Computed values

crystal; space group; case; theory; remark; result
the aqueous cleavage of the Si-O bond of SiF3-OSiH3 (a cluster model of SiO2) by two HF; -; 3 further explicit waters, etchant at 1 mol/L, its parts already together, associative path; DLPNO-CCSD(T)/CBS//B3LYP-D4 plus ωB97M-V/SMD solvation; this method missed its lab check; "Gibbs free energy of activation ΔG‡ at 25 °C for the greatest climb from the reactants or any previously reached minimum 42.3 kJ/mol; lg(k/s⁻¹) per bond from Eyring theory at 25 °C and c(preassociated etchant) = 1 mol/L 5.4"
ZnO; -; oxygen self-interstitial (O_i), charge +1, spin 1/2, about C1 symmetry, nucleus: Zn with 4 O at 1.92 to 2.10 Å, 2.1 Å from the atom with the most spin; r2SCAN on HSE06 geometries; the isotropic part lacks core polarization; "⁶⁷Zn isotropic hyperfine interaction A_iso -12.0 MHz; ⁶⁷Zn anisotropic hyperfine constant b (A∥ = a + 2b) 3.27 MHz"
4H-SiC (P63mc) with a substitutional As concentration of 1.3×10²¹/cm³ (2.78% of C lattice sites); -; periodic array of neutral dopants, site beside 4 Si (hexagonal), at the undoped r2SCAN lattice, site symmetry 3m; DFT (r2SCAN); "not checked against measurements; another form is close in energy, and other methods may prefer it"; spin–orbit coupling (SOC) contribution to the Fermi level position above the conduction band bottom for rigid-band filling of the pure host to the same electron density 0.000 eV
free-standing (110)-cut membrane of rutile-structured TiO2 (P42/mnm) comprising 4 cationic layers; -; 2×1 cell, with 1 × (O replaced by 2 F) on each face per 38 Å² cell; one-shot HSE06 on r2SCAN+rVV10 orbitals and geometries; "not checked against measurements; the k-mesh can miss a band edge"; average ionization potential of the two surfaces 9.00 eV
glassy Ga2O3; -; "Ga atom (bonded to 5 O; 3.95 Å from the defect) at an O vacancy holding one H (charge +1; as H on metal; the missing O was bonded to 3 Ga; nearest metals Ga at 1.8 Å, Ga at 1.9 Å, Ga at 2.4 Å, Ga at 3.3 Å and Ga at 3.6 Å)"; DFT (r2SCAN); "not checked against measurements; a learned potential made the glass; without the cell's charged background, about 0.2 eV higher per unit of positive charge; with the core hole its sign may differ"; "initial-state gallium 1s core-electron binding energy minus its mean value in the film without defects 0.04 eV; Ga 1s binding energy shift without final-state effects, relative to the same atom in the absence of the defect 0.20 eV"
CHCHCH adsorbate on NiSi2(111), Si-terminated; -; -; optB88-vdW//rev-vdW-DF2; the same calculation in rev-vdW-DF2 missed its lab check; formation energy (reference species: CH4(g), H2(g)) 3.26 eV
non-crystalline In-Zn oxide of metal composition In:Zn = 1:2; -; "O atom (bonded to 2 In and 1 Zn; 3.82 Å from the defect) at interstitial H (charge -1; as H on metal; nearest metals In at 1.9 Å, In at 1.9 Å, In at 3.1 Å, Zn at 3.1 Å and Zn at 3.2 Å)"; DFT (r2SCAN); "such values missed their lab check; a learned potential made the glass; usually not the lowest form at this charge; the sign means little, as η is near 1"; "NQCC C_Q for ¹⁷O -4.77 MHz; η (EFG) 0.92"
α-quartz SiO2; -; nitrogen–tin defect pair (N_O–Sn_Si), charge 0, spin 1/2, about C1 symmetry, nucleus: O with 2 Si at 1.60 Å, 2.64 Å from the atom with the most spin; PBEsol on HSE06 geometries; -; "Fermi contact hyperfine coupling a_iso of ¹⁷O -3.94 MHz; anisotropic ¹⁷O hyperfine coupling constant b (A∥ = a + 2b) -2.09 MHz; eQV_zz/h at the ¹⁷O nucleus -4.84 MHz; ∫(ρ↑ − ρ↓) dV over the atom's Voronoi cell 0.011 electrons"
a shorted capacitor of wurtzite GaN (0001) between NiAl(110) electrodes; -; 8 cation planes thick, CsCl-type NiAl strained to fit the film, abrupt single-domain model, at the interface that the polarization points away from; r2SCAN+rVV10; not checked against measurements; "surface density of contacts between the film's Ga and the electrode's Ni 6.8 per nm²; minimum d(Ga–Ni) across the interface (film Ga, electrode Ni) 2.80 angstrom; mean interfacial bond length between film Ga and electrode Ni 2.84 angstrom; surface density of contacts between the film's Ga and the electrode's Al 4.6 per nm²; minimum d(Ga–Al) across the interface (film Ga, electrode Al) 2.90 angstrom; mean interfacial bond length between film Ga and electrode Al 2.91 angstrom"
gas-phase reaction HfCl3(OH) → HfCl3 + OH; -; -; a collision-limit estimate on PBE0-D3(BJ); not checked against measurements; "log10 of the upper limit to the high-pressure-limit rate constant (s⁻¹) at 200 °C -42.2; log10 of the upper limit to the high-pressure-limit rate constant (s⁻¹) at 300 °C -31.9; log10 of the upper limit to the high-pressure-limit rate constant (s⁻¹) at 400 °C -24.7"
wurtzite AlN, 180° domain wall, (31-40) wall plane; -; an IDB* with a kink every 3½ cells, whose step moves those kinks, at -1% biaxial strain across the polar axis; HSE06 on r2SCAN+rVV10 geometries; not checked against measurements; "domain wall energy 289.9 mJ/m²; domain-wall migration barrier per unit area 161.5 mJ/m²"
cubic Al2Ca; Fd-3m; calcium self-interstitial (Ca_i); DFT (r2SCAN); "not checked against measurements; its lowest form is Ca on Al's site plus Al interstitial; a lower path may exist"; "volume of migration -16.3 Å³; ν0 (Vineyard) 15 THz; magnitude of the imaginary frequency at the saddle point 1.0 THz"
gas-phase dissociative electron attachment e⁻ + InMe2(NCO) → InMe(NCO) + CH3⁻; -; -; B2GP-PLYP-D3(BJ)//ωB97X-D3(BJ); not checked against measurements; thermodynamic energy threshold E_thr at 0 K 2.66 eV
the gas-phase ion-pair formation e⁻ + SiEt2Cl → SiEtCl⁻ + C2H5⁺ + e⁻; -; -; ωB97M-V//ωB97X-D3(BJ); not checked against measurements; thermodynamic energy threshold E_thr at 0 K 9.32 eV
glassy InGaZnO4; -; "O atom (bonded to 2 In and 1 Ga; 2.82 Å from the defect) at interstitial H (charge -1; as H on metal; nearest metals Ga at 1.9 Å, In at 1.9 Å, Ga at 3.2 Å, Ga at 3.2 Å and Ga at 3.4 Å)"; DFT (r2SCAN); "not checked against measurements; a learned potential made the glass; usually not the lowest form at this charge; includes a lasting rearrangement of the glass; without the cell's charged background, about 0.2 eV higher per unit of positive charge; with the core hole its sign may differ"; "initial-state oxygen 1s core-electron binding energy minus its mean value in the film without defects -0.49 eV; O 1s binding energy shift without final-state effects, relative to the same atom in the absence of the defect -0.14 eV"
amorphous Al2O3 with 7.2 F per nm², with adsorbed AlCl3; -; coverage 0.90 per nm², intact; RPBE-D3//r2SCAN+rVV10; "not checked against measurements; one small patch, and a learned potential made the glass; counts from the monomer, though the vapour can be largely dimers; the surface is metastable, as it has a lower form; a bond of the surface opens"; adsorption energy (negative if bound) -1.67 eV
amorphous HfO2 with 6.7 OH per nm²; -; "reaction O-[C6H11]* + HfCp(NMe2)3 → O-Hf(C5H5)(NMe2)2* + [C6H11]NMe2 (HfCp(NMe2)3 = (cyclopentadienyl)tris(dimethylamido)hafnium) at a full inhibitor layer of 3-hexyne (bound by hexyne + H* → C6H11*; 2.5 per nm²), less one molecule per cell,, 1.19 nm² cell"; r2SCAN+rVV10; "not checked against measurements; an unconfirmed saddle; one patch of a glass that a learned potential made"; "ETS − E(separated reactants) 0.46 eV; activation energy from the adsorbed state 1.54 eV"
the (11-21)[1-100] symmetric tilt grain boundary in hcp Re; -; -; PBEsol with spin–orbit coupling + Landauer transport; the same calculation in r2SCAN missed its lab check; "area-specific resistance 1.11 fΩ m²; average reflection probability R 51.6 %; Landauer conductance per unit area 0.4653 ×10¹⁵ S/m²"
the reaction AlH3Cl* → AlH3* + Cl* on Al/Sc-terminated Al3Sc(111); -; -; harmonic transition-state theory on optB88-vdW//rev-vdW-DF2; the same calculation in rev-vdW-DF2 missed its lab check on barriers; "log10 of the forward rate constant in s⁻¹ at 200 °C 9.2; log10 of the forward rate constant in s⁻¹ at 300 °C 9.7; log10 of the forward rate constant in s⁻¹ at 400 °C 10.1; common logarithm of the rate constant of the back reaction in s⁻¹ per site, at 300 °C and unit coverages 6.7"
gas-phase dissociation InHMe⁻ → InMe + H⁻; -; -; ωB97M-V//ωB97X-D3(BJ); not checked against measurements; fragmentation energy at 0 K 1.91 eV
Si(100)-(2×1), with one NH2 and one H on each dimer, and every NH2 on the same side of the row; -; Mo atom (bonded to 2 O and 2 Cl, and to 2 N of the surface) of intact adsorbed MoO2Cl2, coverage 0.85 per nm²; r2SCAN on r2SCAN+rVV10 geometries; at best metastable, as a reacted form is lower; Mo Bader charge (ground state) 2.49 e
rutile TiO2 with 1 Ca for Ti and 1 O vacancy in 16 formula units; -; lowest arrangement found, stress-free, space group Fmm2, the ideal rutile cell's axes a ≤ b; PBEsol on r2SCAN+rVV10 geometries; "not checked against measurements; the rutile cell can't hold a distortion that may lower it"; "mean Z*aa(O) -2.83 e; site-averaged b-axis Born effective charge of oxygen -2.83 e; average Born effective charge of O along the c axis -3.48 e"
hydroxylated m-ZrO2(-111) (4.5 μ-OH per nm²); -; "band of the O-H stretch of OH bonded to two Zr (the lower in wavenumber of 2 such; one mode per cell) at the reacting site after the step O-H* + HfCl4 → O-HfCl3* + HCl, 1.3 nm² cell"; DFT (PBEsol); the product may have lower forms; average interatomic distance in the bonds that stretch 0.979 angstrom
non-crystalline Ga-Zn oxide of metal composition Ga:Zn = 5:1; -; "12 O atoms (those within 4 Å of the defect) at interstitial H (charge -1; as H on metal; nearest metals Ga at 1.7 Å, Ga at 2.0 Å, Ga at 2.2 Å, Ga at 2.7 Å and Ga at 2.9 Å)"; DFT (r2SCAN); "not checked against measurements; a learned potential made the glass; usually not the lowest form at this charge; without the cell's charged background, about 0.2 eV higher per unit of positive charge"; site-averaged initial-state O 1s CLBE shift relative to the same sites without the defect -0.13 eV